tetragonal Ag2ZnAlTe4 (space group I-4, tetragonal), In incorporated on the Al sublattice, 1 in 4
functional: r2SCAN
ΔE_sub: 0.26 eV